Crystal, System, Method, Remark, ²⁹Si a_iso [MHz], b(²⁹Si) (A∥ = a + 2b) [MHz]
c-elemental silicon, "nearest-neighbor Zn_Si–H_i pair, charge 0, spin 1/2, about C1 symmetry, nucleus: Si with 3 Si at 2.32 to 2.36 Å and 1 Zn at 2.37 Å, 4.0 Å from the atom with the most spin", DD-PBE0 on HSE06 geometries, probably depends on the cell's size; the isotropic part lacks core polarization, -27.1, -14.9